Calculated properties

MgO (Fm-3m), Pt on Mg's site, charge 0, spin 1, about Oh symmetry; DD-PBE0 on HSE06 geometries; summed spin population Σρ(Mg) 0.01 electrons; summed spin population Σρ(O) 0.61 electrons; summed spin population Σρ(Pt) 1.38 electrons